DFT results

a film of a-P₀.₆Sc₀.₄O₂.₁ on GaN was studied in r2SCAN (remark: a learned potential made the glass), where its gate insulator density ρ_ins equals 2.367 g cm⁻³ and its relative permittivity of the insulating film at optical frequencies equals 2.433.

a film of a-ZrO₁.₄₅N₀.₃₆ on SiGe was studied in r2SCAN (remark: a learned potential made the glass; this method failed its lab check), where its gate insulator density ρ_ins equals 5.311 g cm⁻³ and its relative permittivity of the insulating film at optical frequencies equals 5.245.

Within r2SCAN, a film of a-Ta₂O₅ on InAs (remark: a learned potential made the glass; this method failed its lab check) is found to have a gate insulator density ρ_ins of 6.855 g cm⁻³ and a relative permittivity of the insulating film at optical frequencies of 3.909.

a film of a-Er₂Hf₂O₇ on GaN was studied in r2SCAN (remark: a learned potential made the glass), where its gate insulator density ρ_ins equals 8.828 g cm⁻³ and its relative permittivity of the insulating film at optical frequencies equals 3.877.

a film of a-Ba₀.₆Hf₀.₄O₁.₄ on GaN was studied in r2SCAN (remark: a learned potential made the glass), where its gate insulator density ρ_ins equals 6.249 g cm⁻³ and its relative permittivity of the insulating film at optical frequencies equals 3.416.

Within r2SCAN, amorphous Ta0.7Si0.3O2.35 on 4H-SiC (remark: a learned potential made the glass) is found to have a gate insulator density ρ_ins of 5.440 g cm⁻³ and a relative permittivity of the insulating film at optical frequencies of 3.288.

amorphous Mg0.9Ta0.1O0.7N0.3 on InGaAs2 was studied in r2SCAN (remark: a learned potential made the glass; this method failed its lab check), where its gate insulator density ρ_ins equals 3.796 g cm⁻³ and its relative permittivity of the insulating film at optical frequencies equals 3.619.

Within r2SCAN, a film of a-Zr₀.₆Ge₀.₄O₂ on 3C-SiC (remark: a learned potential made the glass; this method failed its lab check) is found to have a gate insulator density ρ_ins of 4.411 g cm⁻³ and a relative permittivity of the insulating film at optical frequencies of 3.537.

Within r2SCAN, amorphous Sr0.6Hf0.4O1.4 on SiGe (remark: a learned potential made the glass; this method failed its lab check) is found to have a gate insulator density ρ_ins of 6.041 g cm⁻³ and a relative permittivity of the insulating film at optical frequencies of 3.359.

Within r2SCAN, a film of a-BLaO₃ on 4H-SiC (remark: a learned potential made the glass) is found to have a gate insulator density ρ_ins of 4.724 g cm⁻³ and a relative permittivity of the insulating film at optical frequencies of 3.303.

amorphous Be2Nd2O5 on GaN was studied in r2SCAN (remark: a learned potential made the glass), where its gate insulator density ρ_ins equals 5.635 g cm⁻³ and its relative permittivity of the insulating film at optical frequencies equals 3.719.

a film of a-La₀.₉Y₀.₁O₁.₅ on Si was studied in r2SCAN (remark: a learned potential made the glass; this method failed its lab check), where its gate insulator density ρ_ins equals 5.864 g cm⁻³ and its relative permittivity of the insulating film at optical frequencies equals 4.096.

Within r2SCAN, amorphous Ho1O0.91N0.39 on Si (remark: a learned potential made the glass; this method failed its lab check) is found to have a gate insulator density ρ_ins of 8.458 g cm⁻³ and a relative permittivity of the insulating film at optical frequencies of 4.585.

Within r2SCAN, a film of a-Ca₂La₂O₅ on 4H-SiC (remark: a learned potential made the glass) is found to have a gate insulator density ρ_ins of 4.470 g cm⁻³ and a relative permittivity of the insulating film at optical frequencies of 3.623.

a film of a-Ga₀.₆Hf₀.₄O₁.₇ on 4H-SiC was studied in r2SCAN (remark: a learned potential made the glass), where its gate insulator density ρ_ins equals 6.637 g cm⁻³ and its relative permittivity of the insulating film at optical frequencies equals 3.591.

Within r2SCAN, a film of a-Lu₀.₆Sc₀.₄O₁.₅ on 4H-SiC (remark: a learned potential made the glass) is found to have a gate insulator density ρ_ins of 7.138 g cm⁻³ and a relative permittivity of the insulating film at optical frequencies of 3.816.

Within r2SCAN, a film of a-Hf₀.₉Ti₀.₁O₂ on SiGe (remark: a learned potential made the glass; this method failed its lab check) is found to have a gate insulator density ρ_ins of 8.658 g cm⁻³ and a relative permittivity of the insulating film at optical frequencies of 4.245.

Within r2SCAN, amorphous Y2O3 on AlGaAs2 (remark: a learned potential made the glass; this method failed its lab check) is found to have a gate insulator density ρ_ins of 4.997 g cm⁻³ and a relative permittivity of the insulating film at optical frequencies of 3.810.

Within r2SCAN, a film of a-Ta₀.₇Zr₀.₃O₂.₃₅ on Si (remark: a learned potential made the glass; this method failed its lab check) is found to have a gate insulator density ρ_ins of 6.533 g cm⁻³ and a relative permittivity of the insulating film at optical frequencies of 4.086.

Within r2SCAN, a film of a-BO₁.₀₉N₀.₂₇ on 4H-SiC (remark: a learned potential made the glass) is found to have a gate insulator density ρ_ins of 1.680 g cm⁻³ and a relative permittivity of the insulating film at optical frequencies of 2.234.

a film of a-Al₂Ti₂O₇ on InAs was studied in r2SCAN (remark: a learned potential made the glass; this method failed its lab check), where its gate insulator density ρ_ins equals 3.139 g cm⁻³ and its relative permittivity of the insulating film at optical frequencies equals 3.646.

Within r2SCAN, amorphous Hf0.9Ti0.1O2 on monolayer WSe2 (remark: a learned potential made the glass; this method failed its lab check) is found to have a gate insulator density ρ_ins of 8.658 g cm⁻³ and a relative permittivity of the insulating film at optical frequencies of 4.245.

a film of a-B₀.₅Be₀.₅O₀.₉₁N₀.₂₃ on 4H-SiC was studied in r2SCAN (remark: a learned potential made the glass), where its gate insulator density ρ_ins equals 2.071 g cm⁻³ and its relative permittivity of the insulating film at optical frequencies equals 2.572.

Within r2SCAN, amorphous B1O1.29N0.14 on Si (remark: a learned potential made the glass; this method failed its lab check) is found to have a gate insulator density ρ_ins of 1.561 g cm⁻³ and a relative permittivity of the insulating film at optical frequencies of 2.032.